Simulation summary

[HISS] NiNbB (P-62m) (remark: doubtful: the average over energy may be far from the value at the Fermi level itself, and can even change the other way): electronic DOS in a window of about ±0.2 eV centered on the Fermi energy = 0.176 states/eV per atom
[PET-MAD-S 1.6 (machine-learned potential)] GaAu3Ba2 (Pmm2): lowest optical phonon frequency at Γ (imaginary shown as negative) = 46.00 cm^-1
[DFT-PBEsol] Ti3RuAl3Sn2 (P-62m): E_f = -0.3 eV atom⁻¹
[DFT-PBEsol] In2CdGeSb2As2 (Fmm2): E_f = 0.0 eV atom⁻¹
[DFT-r2SCAN] Ba2H3Br (P-3m1), +1.5% [11-20]/[1-100] shear strain: lowest optical phonon frequency at Γ (imaginary shown as negative) = 68.94 cm^-1, average electronic part of the relative permittivity = 3.933, isotropically averaged refractive index n(λ → ∞) = 1.983
[DFT-r2SCAN] Cd2K2F4BrCl (I4mm): mean atomic volume = 22 Å3/atom
[DFT-r2SCAN] Ni2CoCr (P4/mmm): lowest optical phonon frequency at Γ (imaginary shown as negative) = 213.1 cm^-1
[DFT-r2SCAN] AcRhH6 (R-3m), -1% biaxial strain in the (0001) plane: calculated Eg (direct) = 2.807 eV
[r2SCAN+SOC] AlTi6Si (P-6m2): calculated bandgap energy = 0.0 eV
[rVV10] BaO4 (P2/m): ρ = 4.261 g/cc, mean nearest-neighbour (NN) spacing = 1.639 Å, a-axis lattice constant = 3.893 Å, b-axis lattice constant = 4.286 Å, c = 4.839 Å, β (conventional cell) = 103.7 deg
[DFT-PBEsol] Be4CsP3 (P4/mmm), pressurized to 4 GPa (remark: doubtful): static k value = 14
[WC] AlGaNbTi (Pmmm): electronic DOS in a window of about ±0.2 eV centered on the Fermi energy = 0.574 states/eV per atom, average vF = 4.694 10⁵ m/s
[DFT-r2SCAN] MgCd2S3 (I-4m2): bulk modulus K = 61 GPa
[PET-MAD-S 1.6+D3(BJ) (machine-learned potential)] Mg4PAsI2 (P2/m): bulk modulus K = 46 GPa
[DFT-PBEsol] rutile germania (P42/mnm), +2% biaxial (110) strain at constant perpendicular cell length: ΔE vs. the undeformed cell = 14.67 meV/atom, mean biaxial stress (tension positive) = 11.99 GPa
[DFT-r2SCAN] Cu3Ti (Pmmn), uniaxially strained by -1% along [100]: electronic DOS in a window of about ±0.2 eV centered on the Fermi energy = 0.613 states/eV per atom, ΔE vs. the undeformed cell = 0.955 meV/atom, σ_uniaxial (tensile > 0) = -2.507 GPa
[DFT-r2SCAN] V4SiS8 (F-43m) (remark: doubtful; without LO-TO splitting): top zone-centre optical mode = 468 cm^-1
[PET-OMat-S (machine-learned potential)] Fe6Ti3TaSc2 (I4mm): bulk modulus K = 162 GPa
[PBEsol+D3] In2Cd3Zn2S8 (F222): me* = 0.15 m_e
[MN15-L] Cd6Te3S2Se (Cm): calculated bandgap energy = 1.1 eV
[DFT-PBEsol] VLiN2 (I-42d): E_f = -0.9 eV atom⁻¹
[DFT-HSE06] ordered In0.75Al0.25As (P3m1), biaxial ε∥ = +0.75%, (0001) plane: lowest optical phonon frequency at Γ (imaginary shown as negative) = 39.49 cm^-1
[DFT-HSE06] Ag3Al (Pmm2), on the lattice of Ag3In (remark: doubtful: the k-mesh, or the interpolation on it, may be too coarse): electronic DOS in a window of about ±0.2 eV centered on the Fermi energy = 0.314 states/eV per atom
[DFT-r2SCAN] AlB2N2P (I-4m2), uniaxially strained by -3% along [110] (remark: without LO-TO splitting): top zone-centre optical mode = 971 cm^-1